crystal	space group	system	functional	relative volume change [%]
La2SnN2S2	P-6m2	at 1 GPa	DFT-r2SCAN	-1.077
AlGaN$_2$	#156	under an applied pressure of 7.5 GPa	DFT-PBEsol	-3.496
Ti2NbTa2C5	R3m	at 1.5 GPa	DFT-r2SCAN	-0.500
Au$_6$Cs$_4$S$_5$	#157	under an applied pressure of 1 GPa	DFT-r2SCAN	-6.115
ReMoSe$_4$	#187	under an applied pressure of 1.5 GPa	PBE+D3(BJ)	-2.586
Nb4MoN5	R-3m	at 5 GPa	DFT-PBEsol	-1.420
ScAgF$_4$	#123	under an applied pressure of 8 GPa	DFT-PBEsol	-10.34
Pt$_2$SrBaO$_6$	#187	under an applied pressure of 7.5 GPa	DFT-r2SCAN	-6.989
Cu6Ir3Pt	P-6m2	at 6 GPa	DFT-PBEsol	-2.451
HfZrO$_4$ (HZO)	#115	under an applied pressure of 6 GPa	DFT-PBEsol	-2.850
NbLuO$_2$Se$_2$	#115	under an applied pressure of 8 GPa	DFT (LDA)	-9.436
Ti$_3$Lu$_4$O$_{12}$	#148	under an applied pressure of 8 GPa	DFT-r2SCAN	-4.393
GaBNP	P3m1	at 1 GPa	rev-vdW-DF2	-2.293
AlScLu$_2$O$_6$	#87	under an applied pressure of 6 GPa	DFT-r2SCAN	-2.897
Ge$_2$SiC	#156	under an applied pressure of 1.5 GPa	rev-vdW-DF2	-2.442
K$_2$SbNbO$_6$	#123	under an applied pressure of 20 GPa	DFT-PBEsol	-8.674
Sn$_3$Cd$_3$Zn$_2$O$_8$	#99	under an applied pressure of 1 GPa	PBE+D3(BJ)	-3.937
AlFeLa$_2$O$_6$	#123	under an applied pressure of 10 GPa	DFT-PBEsol	-4.363
Cd$_2$Li$_2$NAs	#160	under an applied pressure of 10 GPa	DFT-PBEsol	-10.93
SiC (silicon carbide)	#160	under an applied pressure of 6 GPa	DFT-PBEsol	-3.457
D023 hafnium trialuminide	-	under an applied pressure of 10 GPa	DFT-r2SCAN	-7.194
4H-germanium	#194	under an applied pressure of 1.5 GPa	DFT-PBE	-2.308
TaTiCN	#160	under an applied pressure of 6 GPa	DFT (LDA)	-1.788
Be-Ru-Pt compound Be2RuPt	P4/mmm	at 4 GPa	DFT-PBEsol	-1.608
matlockite-type BaFCl	-	under an applied pressure of 1.5 GPa	DFT-r2SCAN	-2.901
Ga$_6$Na$_3$K	#107	under an applied pressure of 4.5 GPa	DFT-r2SCAN	-10.82
Ga3PSb2	P3m1	at 3 GPa	DFT-PBE	-5.070
Ag$_2$Ge$_2$O$_3$	#166	under an applied pressure of 1.5 GPa	DFT-PBEsol	-1.657
LaTaP2Cl2	R-3m	at 4 GPa	DFT-PBE	-5.971
Al$_2$SeS	#187	under an applied pressure of 2 GPa	PBE+D3(BJ)	-5.294
SnZrSr$_2$O$_6$	#123	under an applied pressure of 6 GPa	DFT-PBE	-3.666
Hf$_2$SrCaO$_6$	#123	under an applied pressure of 5 GPa	DFT-PBEsol	-2.662